With MS-PBEl, we obtain for LaCo2Si2 in Fmmm a N(E) within ~0.4 eV of EF of 0.617 states/eV per atom.
With WC, we obtain for InYAl4 in P-3m1 a N(E) within ~0.4 eV of EF of 0.504 states/eV per atom.